Crystal	Space group	Method	Formation energy [eV per atom]
Ag3C3N3Te2S	Cm	LDA	0.4